First-principles data

| Crystal | Symmetry | Case | Method | Remark | E_form [eV] |
|---|---|---|---|---|---|
| HgZnSe2 | P-4m2 | neutral O interstitial, 32-atom cell, from the pure elements | LDA | doubtful: it includes the strain energy of another functional's geometry | -0.10 |